Calculated properties

## monoclinic BaPb2SnBr8 (#10)
r²SCAN+rVV10 results
energy separation between the two highest valence bands: 0.91 eV

## SnGe3Te4 (Pmn21)
r²SCAN+rVV10 results
energy separation between the two highest valence bands: 0.00 eV

## orthorhombic Rb4BrClF2 (#74)
r²SCAN+rVV10 results
energy separation between the two highest valence bands: 0.10 eV

## Rb2(N3)I (P4/mbm)
r²SCAN+rVV10 results
energy separation between the two highest valence bands: 0.00 eV

## Pb2Cd(BO3)2 (C2/m)
r2SCAN results
energy separation between the two highest valence bands: 0.13 eV

## C7H8O5 (C2/c)
r²SCAN+rVV10 results
energy separation between the two highest valence bands: 0.00 eV

## CsAgScCl5 (C2/c)
r²SCAN+rVV10 results
energy separation between the two highest valence bands: 0.14 eV

## monoclinic C14H20O2 (#14)
r²SCAN+rVV10 results
energy separation between the two highest valence bands: 0.00 eV